Calculated properties

| formula | space group | case | theory | remark | result | measured |
|---|---|---|---|---|---|---|
| lithium metaborate | No. 33 | temperature: 300 | DFT (r2SCAN) | - | r2SCAN-BTE phonon thermal conductivity at 300 K, maximised over all directions 39.48 W/m-K; r2SCAN-BTE orientationally averaged lattice thermal conductivity at 300 K in the isotopically pure limit 38.29 W/m-K; four-phonon scattering fraction for heat-carrying modes at 300 K from the Boltzmann transport equation with r2SCAN 4.0 %; thermal-conductivity-weighted median phonon mean free path at 300 K from r2SCAN BTE calculations 104.6 nm; κ_lat along the a axis at 300 K from the phonon Boltzmann equation in r2SCAN 33.44 W/m-K; r2SCAN lattice thermal conductivity κL in the b direction at 300 K from the phonon Boltzmann equation 39.48 W/m-K | - |
| β-gallium mononitride | - | - | hybrid DFT (HSE06) | - | formation energy from the elements -0.55 eV atom⁻¹ | GaN (P63mc): formation enthalpy = -160 kJ/mol |
| Sn2MgAs2 | No. 166 | start: r²SCAN | G0W0 from r2SCAN | - | G0W0 electron lifetime at 2 eV 8.4 fs; λ_IMFP of electrons at an energy of 2 eV (G0W0) 5.7 nm; G0W0 quasiparticle lifetime of holes 2 eV below the Fermi level 13.7 fs; hole IMFP at 2 eV (G0W0) 9.2 nm; λ_IMFP of electrons at an energy of 5 eV (G0W0) 1.9 nm | - |
| cinnabar (HgS) | P3221 | - | r2SCAN+rVV10 | - | shear modulus of elasticity 15 GPa; modulus of elasticity 37 GPa | - |
| Nd2Zn5Ge4 | Amm2 | - | DFT (r2SCAN) | - | cell volume per atom 19.1 Å³ per atom | - |
| In4AsTe3 | Pm-3m | - | DFT (r2SCAN) | - | net magnetic moment μ 0.00 μB/atom | - |
| YFeO3 | P63cm | - | derived from displacements and Berry phases for the dielectric response (r2SCAN+U) | - | mean wavenumber of the polar vibrational modes 307 1/cm | - |
| Sr2RuPbC24H24Cl8 | No. 2 | - | r2SCAN+rVV10 | - | formation energy from the elements -0.45 eV atom⁻¹ | - |
| Bi4AgBa3O12 | No. 204 | - | DFT (r2SCAN) | - | formation energy from the elements -1.63 eV atom⁻¹ | - |
| Rb2AuAs | Cmcm | - | HSE06 with spin-orbit coupling | - | HSE06 direct–fundamental gap difference including SOC 0.00 eV; HSE06 energy gap without minus with spin-orbit interaction 0.08 eV | - |
| Ba3Ag8 | P-6m2 | - | r2SCAN+rVV10 | - | frequency of the lowest-lying optic mode at the zone centre 28 1/cm; highest Γ-point phonon frequency without LO–TO splitting 148 1/cm | - |
| Pr23Ru7Tl4 | P63mc | - | DFT (r2SCAN) | 4f moments left out | max. atomic moment 0.04 μB; magnetisation μ0M 0.01 T; abs(P(EF)) 0.00 % | - |
| CsSm5Te8 | C2/m | - | r2SCAN+rVV10 | - | cell volume per atom 38.7 Å³ per atom | - |
| CuBiO2 | No. 11 | - | DFT (r2SCAN) | - | density 7.82 g/cm^3; E_hull (compound itself excluded from the hull) 49 meV/atom; E_coh per atom 3.91 eV atom⁻¹ | - |
| AlGaRu | No. 43 | - | DFT (r2SCAN) | - | net magnetic moment μ 0.00 μB/atom | - |
| Sc2NaAsS2 | No. 166 | (01-15) surface plane | DFT (r2SCAN) | - | surface energy σ 0.65 J m⁻² | - |
| wurtzite cadmium(II) selenide | - | - | hybrid DFT (HSE06) | - | calculated band-gap energy 1.58 eV | band gap = 1.75 eV (298 K) |
| MoBeSi | Fdd2 | (131) surface | DFT (PBEsol) | - | surface energy σ 2.35 J m⁻² | - |
| Sn2TiAl2Ca3O12 | No. 142 | - | r2SCAN with the gap of HSE06, with independent particles | - | highest principal refractive index n_max (λ → ∞) 1.84; Wemple–DiDomenico oscillator energy 10.6 eV | - |
| Ga2NaCsSb8 | No. 31 | - | r2SCAN+rVV10 | - | compression modulus 25 GPa | - |
| GaBiY2O5 | No. 187 | - | DFT (r2SCAN) | - | shear modulus of elasticity 50 GPa; modulus of elasticity 135 GPa | - |
| Sn12Pt4Ca | No. 204 | (310) surface plane | DFT (r2SCAN) | - | surface energy σ 0.79 J m⁻² | - |
| V2ReH | I-4m2 | (001) surface | DFT (r2SCAN) | - | work function 4.52 eV | - |
| anatase HfO2 | I41/amd | temperature: 300, grain: 20 | Boltzmann equation in the hybrid HSE06 | - | mean phonon thermal conductivity at 300 K from Boltzmann transport with the HSE06 hybrid functional 18.55 W/m-K; phonon thermal conductivity κph in the direction where it is lowest, from the Boltzmann equation with HSE06 at 300 K 10.23 W/m-K; ratio of κL along the most conductive direction to that along the least conductive at 300 K (Boltzmann transport, HSE06) 2.22; average phonon linewidth-to-frequency ratio at 300 K from the Boltzmann transport equation with HSE06 1.30 %; off-diagonal fraction κOD/κL at 300 K from phonon Boltzmann transport at the HSE06 level 1.00 %; orientation-averaged phonon thermal conductivity at 300 K for a crystallite size of 20 nm, calculated with the HSE06 hybrid functional 7 W/m-K | HfO2 (monoclinic, P21/c): thermal conductivity = 1.14 W/(m K) |